Calculated properties

Within LDA, the neutral Ni self-interstitial in BaIrNiAs2 in No. 119 (25-atom cell) is found to have a DOS within ~0.4 eV of EF of 0.580 states/eV per atom.

Within LAK, C15 TaV2 in Fd-3m is found to have a DOS within ~0.4 eV of EF of 1.498 states/eV per atom.

Within r²SCAN+SOC, Nb2WSi6 in No. 21 is found to have a DOS within ~0.4 eV of EF of 0.282 states/eV per atom.

Al substituting for Si (next to 6 Sc and 3 Zr) in ScZrSi in P31m (1 in 18) was studied in HSEsol, where its DOS within ~0.4 eV of EF equals 0.735 states/eV per atom.

Within HSE06, a neutral Sc-on-Y antisite in YScRhPt in P4mm (32-atom cell) is found to have a DOS within ~0.4 eV of EF of 0.440 states/eV per atom.

Within r²SCAN+rVV10, Pd incorporated on the Ni sublattice in LaNiP in No. 194 (1 in 12) is found to have a DOS within ~0.4 eV of EF of 0.496 states/eV per atom.

Within HSE06, La2Sc3 in No. 166 is found to have a DOS within ~0.4 eV of EF of 1.028 states/eV per atom.

S incorporated on the N sublattice (next to 6 W) in W2MoN3 in No. 187 (1 in 12) was studied in MS2, where its DOS within ~0.4 eV of EF equals 0.520 states/eV per atom.